1. Zn$_3$In$_2$F$_8$ [C2/m, no. 12]: DFT-r2SCAN mean atomic volume 17.4 Å³ per atom
2. (11$\bar{2}$0)-oriented Ti$_3$MoGa$_2$ surface [P$\bar{3}$m1, no. 164]: DFT-PBEsol WF 4.53 eV
3. CrFeCo$_4$Al$_2$ [R$\bar{3}$m, no. 166]: DFT-r2SCAN mass density 7.27 g/cc, ΔE vs. competing phases 41 meV atom⁻¹, cohesive energy 4.57 eV/atom, N(E$_F$) 0.39 per eV per atom
4. CuRuO4 [Pnc2]: DFT-r2SCAN bulk modulus B$_0$ 191 GPa
5. YPtBi [F-43m], (110) surface: r2SCAN+rVV10 WF 3.62 eV
6. RuSi$_2$ [Cmce, no. 64]: DFT-r2SCAN formation energy per atom -0.56 eV/atom [expt.: RuSi2 (phase not stated): formation enthalpy = -16 kcal/mol, or -0.231 eV/atom (298 K)]
7. Ca$_2$Cu$_3$O$_5$ [Cmmm, no. 65]: r2SCAN+U magnetic moment per atom 0.00 μ_B/atom
8. silinaite (NaLiSi$_2$O$_5$·2H$_2$O): Boltzmann equation in the hybrid HSE06 mean relative phonon linewidth at 300 K (BTE, HSE06) 8.78 %
9. Li$_7$TaO$_6$ [P1, no. 1]: DFT-HSE06 calculated energy gap 6.18 eV
10. Cu$_2$CdSiSe$_3$S [Cm, no. 8], carriers: holes, per-atom: 0.1: DFT-r2SCAN r2SCAN superconducting transition temperature at a doping of 0.1 holes per atom 0.2 K, r2SCAN-based critical temperature for superconductivity in anisotropic theory under p-type doping of 0.1 holes per atom 0.3 K, r2SCAN electron-phonon coupling constant λ at a doping of 0.1 holes per atom 0.36, r2SCAN logarithmically averaged phonon energy ħω_log at a doping of 0.1 holes per atom 11.9 meV
11. Pd3Se2 [R32]: DFT-r2SCAN intermediate-to-maximum principal plasma frequency ratio 0.97, integrated solar absorptance A$_{sol}$ of an optically flat surface 40 %, light transmittance τ$_v$ of a layer of thickness 10 nm under daylight illumination 30 %, plasmonic FOM (−Re ε/Im ε) at 633 nm 0.24, reflectance at 633 nm 56 %, difference in %R between polarizations (λ = 633 nm) 13 points
12. ZnS [P6$_2$22, no. 180], temperature: 600, doping: 20: r2SCAN's bands with HSE06+D3's correction to the gap (with spin-orbit coupling) calculated bandgap including spin-orbit coupling (negative if the bands overlap) 2.89 eV
13. wurtzite-stannite Cu2CdGeS4 [Pmn21], temperature: 300, mass of: Cu, mass: 6.9: Boltzmann equation in r2SCAN+rVV10, with Cu's mass set to 6.9 directionally averaged κ$_L$ at 300 K from the r2SCAN phonon BTE with one element's mass altered 5.62 W/m-K, largest principal value of the r2SCAN BTE lattice thermal conductivity tensor at 300 K with the mass of one element artificially altered 6.39 W/m-K, minimum over directions of the lattice thermal conductivity κ$_l$ at 300 K from r2SCAN Boltzmann transport with mass substitution on one element 4.63 W/m-K, lattice thermal conductivity anisotropy κ$_{max}$/κ$_{min}$ at 300 K with one element's mass changed (BTE, r2SCAN) 1.38, orientationally averaged lattice thermal conductivity κ$_l$ at 300 K with monoisotopic elements and mass substitution on one species (Peierls–Boltzmann equation, r2SCAN) 5.77 W/m-K, average frequency-normalised phonon broadening at 300 K from Boltzmann transport in r2SCAN with a modified mass for one element 2.35 %
14. Li$_2$CdTiO$_4$ [I$\bar{4}$2m, no. 121]: DFT-r2SCAN magnetic moment per atom 0.00 μ_B/atom
15. Bi$_2$WO$_6$ [Pca2$_1$, no. 29]: DFT-r2SCAN maximum longitudinal piezoelectric stress coefficient 4.29 C m⁻², piezoelectric charge coefficient d$_{33}$ along the direction of its maximum 47.0 pC/N, largest g$_{33}$ over all crystal orientations 88.4 mV m/N, max. piezoelectric shear coefficient d$_{shear}$ 83.6 pC/N, hydrostatic piezoelectric strain constant 46.2 pC/N, highest piezoelectric coupling k² for thickness-longitudinal vibration 36.4 %
16. half-Heusler NbRuSb [F-43m]: an optimally tuned hybrid (PBE-based, with a spin-orbit correction) calculated difference between the minimum direct gap and the fundamental gap with the optimally tuned hybrid functional 1.04 eV